First-principles data

[Mn(NO3)(H2O)5]+ in water, octahedral, sextet, ligand bound by 1 O; ligand, in any protonation state: nitrate by ωB97M-V/SMD//B3LYP-D4 with no outer waters → IAO-derived charge on the manganese atom 1.47 e, NO3 ligand charge (IAO) -0.84 e, mean IAO fragment charge per aquo ligand 0.07 e, q_IAO(most positive H) 0.436 e, spin population at the Mn center 4.81
amorphous Al2O3 with a surface OH density of 7.2 nm⁻², Ga atom (bonded to 3 C, and to O of the surface) of intact adsorbed GaMe3, coverage 0.90 per nm² by HSE06 ΔSCF on r²SCAN+rVV10 geometries (remark: its lab check passed, but had no case like this; one small patch, and a learned potential made the glass; the surface is metastable, as it has a lower form; its calibration, in a metal, may not carry over; a bond of the surface opens) → EB(Ga 2p3/2) (adsorbate-free surface E_vac = 0, calibrated to one experimental line) 1120.95 eV
amorphous indium gallium zinc oxide with an atomic ratio of In:Ga:Zn = 3:1:1, O atom (bonded to 2 In and 1 Ga at 1.84 to 2.10 Å), defect-free, quenched sample 1 by r²SCAN (remark: such values missed their lab check; a learned potential made the glass) → electric quadrupole coupling constant C_Q of the O-17 nucleus 5.51 MHz, EFG tensor asymmetry 0.38
initially bare Pd(111), after adsorbing 11.4 H per nm², 0.79 nm² cell by r²SCAN+rVV10 (remark: r2SCAN+rVV10's magnetism here may be an artefact; this method missed its lab check on level shifts) → electronic work function 5.47 eV, Δφ vs. the unmodified surface 0.21 eV